Formula & Symmetry & Case & Functional & Remark & Result \\
\hline
diamond cubic silicon & - & $\mathrm{Sb_{Si}}$-$\mathrm{Pt_{Si}}$ associate, energetically preferred configuration in each charge state & DD-r2SCAN & the spin is unsure & relaxation volume (charge -1, Fermi level at the valence band top) 10.5 Å³; relaxation volume (charge -1, Fermi level at the conduction band bottom) 13.2 Å³; slope of the formation energy with tensile biaxial strain in the (001) plane (charge -1, Fermi level at the valence band top, minimum over orientations) -204 meV/%; slope of the formation energy with tensile biaxial strain in the (001) plane (charge -1, Fermi level at the valence band top, maximum over orientations) -21 meV/%; slope of the formation energy with tensile strain under uniaxial stress along [110] (charge -1, Fermi level at the valence band top, minimum over orientations) -112 meV/%; slope of the formation energy with tensile strain under uniaxial stress along [110] (charge -1, Fermi level at the valence band top, maximum over orientations) 33 meV/% \\
wurtzite gallium nitride & P6$_{3}$mc & $\mathrm{Mg_{Ga}}$-$\mathrm{Cd_{Ga}}$ associate, energetically preferred configuration in each charge state & r2SCAN & the pair may not be bound; not checked against measurements & relaxation volume (charge -2, Fermi level at the valence band top) 11.9 Å³; relaxation volume (charge -2, Fermi level at the conduction band bottom) 0.5 Å³; slope of the formation energy with tensile biaxial strain in the (001) plane (charge -2, Fermi level at the valence band top) -190 meV/%; slope of the formation energy with tensile strain under uniaxial stress along [100] (charge -2, Fermi level at the valence band top, minimum over orientations) -65 meV/%; slope of the formation energy with tensile strain under uniaxial stress along [100] (charge -2, Fermi level at the valence band top, maximum over orientations) -61 meV/% \\
4H-SiC & P63mc & N on C's site next to S on C's site, in its lowest form at each charge & r2SCAN & not checked against measurements & relaxation volume (charge 0) 9.8 Å³; slope of the formation energy with tensile biaxial strain in the (001) plane (charge 0) -311 meV/%; slope of the formation energy with tensile strain under uniaxial stress along [100] (charge 0, minimum over orientations) -149 meV/%; slope of the formation energy with tensile strain under uniaxial stress along [100] (charge 0, maximum over orientations) -77 meV/% \\
ferroelectric orthorhombic hafnium oxide & - & $\mathrm{Y_{Hf}}$-$\mathrm{C_{O}}$ associate, energetically preferred configuration in each charge state & HSE06 & not checked against measurements & relaxation volume (charge +1, Fermi level at the valence band top) 10.8 Å³; relaxation volume (charge +1, Fermi level at the conduction band bottom) 12.2 Å³; slope of the formation energy with tensile biaxial strain in the (001) plane (charge +1, Fermi level at the valence band top) -251 meV/%; slope of the formation energy with tensile strain under uniaxial stress along [100] (charge +1, Fermi level at the valence band top) -17 meV/% \\